Calculated properties

bare Ir(111), surface Ir atom (bonded to 9 Ir, and to W of the adsorbate; level with the adsorbate-free surface's top heavy atom) beside the adsorbed product of the step W(CO)6 → W(CO)5* + CO*, coverage 0.98 per nm² by RPBE ΔSCF on r2SCAN+rVV10 geometries (remark: its lab check passed, but had no case like this; the product may have lower forms) -> core-level Ir 4f7/2 binding energy (from the Fermi level, calibrated to one measured line) 60.42 eV, core-level Ir 4f7/2 binding-energy shift (relative to the substrate's own line) -0.38 eV
rutile (O₂Ti), Fe_{Ti} defect, total magnetic moment 3 μB for q = +1 and 4 μB for q = 0 by r2SCAN (remark: one charge is never the lowest (negative U); the spin is unsure; depends on the cell's size) -> mass-weighted displacement ΔQ between the charge states (+1/0) 2.21 amu^½ Å, largest displacement of an atom between the charge states (+1/0) 0.16 Å
cubic F₂Sr (Fm-3m, No. 225), cleavage along the (110) plane, fluorite type, stepped separation surface, surface cell 4.09 × 11.58 Å by PBEsol on rescaled r2SCAN geometries (remark: not checked against measurements) -> relaxed work of separation (both faces together, for the lowest structure found in r2SCAN) 1.039 J/m²
GaN, nearest-neighbor Ca_{Ga}–Sc_{Ga} pair, charge -1, atom: N with 2 Ga at 1.89 Å, 1 Sc at 2.00 Å and 1 Ca at 2.23 Å, 2.0 Å from the defect by r2SCAN -> Bader charge of N (ground state) -1.70 e, change in the Bader charge of N (from the perfect crystal) -0.09 e
amorphous Hf2Si2O5N2, reaction Hf-N + HCl → Hf-Cl + H-N of one molecule with one Hf-N bond, at one 2.55 Å bond picked as typical, with the attacked Hf bonded to 3 N and 3 O, and the leaving N to 2 Si and 2 Hf at angles of 94°, 97° and 132° to the bond, before the molecule comes by r2SCAN+rVV10 (remark: a learned potential made the glass) -> Bader charge of the attacked Hf 2.49 e, Bader charge of the leaving N -2.18 e
orthorhombic (Pca2_1) Hf₀.₅Zr₀.₅O₂(001) ferroelectric capacitor with Ti-terminated TiN(111) electrodes at zero bias, thickness 8 cation planes, ordered alloy, NaCl-type TiN strained to the film, abrupt single-domain model, cubic fluorite as the polarization reference, top interface with 1/2 additional N per outermost cation, polarization down (away from the top) by RPBE on r2SCAN+rVV10 geometries (remark: the same calculation in HSE06 missed its lab check; the film became distorted at an interface) -> electron barrier (interface that the polarization points toward) 0.30 eV
bare, unpassivated (10-10) AlN, Cl atom (bonded to Ta, and to Al of the surface; one of 4 alike) of intact adsorbed TaCl5, at a coverage of 1.08/nm² by PBEsol ΔSCF on r2SCAN+rVV10 geometries (remark: its lab check passed, but had no case like this; partly dissociated, with a bond stretched by over 18%; at best metastable, as a reacted form is lower) -> core-level Cl 2p3/2 binding energy (from the vacuum level of the adsorbate-free surface, calibrated to one measured line) 204.22 eV
clean bixbyite Y₂O₃(111), reaction YCl3* + PEt3(g) → YCl3(PEt3)* at a top Y atom (originally bonded to 5 O), periodic surface cell, 1.94 nm² in area by rev-vdW-DF2//r2SCAN+rVV10 (remark: not checked against measurements; a state may be metastable) -> reaction energy of the ligand's uptake -0.49 eV
an In dangling bond (backed by two P and one O) near the interface of Al2O3 on In-terminated InP(001), 0.5 Å into the InP from interface 1, the upper cation-terminated (001) face of InP against Al2O3, total charge 0, reaction: In• + HF → In-F + H by r2SCAN (remark: one path at one site in one model; the released atom ends up bonded, not free; an end point may not be fully relaxed; more than one step, with one saddle converged; the path dips below its start; only H's modes are counted; not checked against measurements) -> zero-point correction to the forward barrier (with hydrogen) -0.193 eV, zero-point correction to the forward barrier (with deuterium) -0.136 eV, zero-point correction to the reverse barrier (with hydrogen) -0.117 eV, zero-point correction to the reverse barrier (with deuterium) -0.082 eV, zero-point correction to the reaction energy (with hydrogen) -0.076 eV, zero-point correction to the reaction energy (with deuterium) -0.054 eV
2H-MoS₂ (P6₃/mmc, No. 194), nearest-neighbor Nb_{Mo}–P_{S} pair, 2H polytype, at the measured lattice, charge 0, atom: S with 2 Mo at 2.40 Å and 1 Nb at 2.45 Å, 2.5 Å from the defect by r2SCAN -> Bader charge of S (ground state) -0.70 e, change in the Bader charge of S (from the perfect crystal) -0.08 e
reaction Ni(CH2CHCH2)(Cp)* → Ni(Cp)* + CH2CHCH2* on Al-terminated NiAl(100) by rev-vdW-DF2 (remark: the saddle has no imaginary mode on a rigid slab; the barrier may be too low, as DFT didn't follow the whole path) -> Ni-C distance in the transition state (breaking bond) 3.27 Å, net Bader charge on the adsorbate in the transition state -4.74 e, zero-point correction to the forward barrier -0.03 eV
α-Al₂O₃, nearest-neighbor Hf_{Al}–La_{Al} pair, lowest-energy configuration for each charge state by r2SCAN (remark: the supercell may bias an open shell's anisotropy; not checked against measurements) -> slope of the formation energy with tensile biaxial strain in the (001) plane (charge -1, Fermi level at the valence band top) -1022 meV/%, slope of the formation energy with tensile strain under uniaxial stress along [100] (charge -1, Fermi level at the valence band top, minimum over orientations) -401 meV/%, slope of the formation energy with tensile strain under uniaxial stress along [100] (charge -1, Fermi level at the valence band top, maximum over orientations) -338 meV/%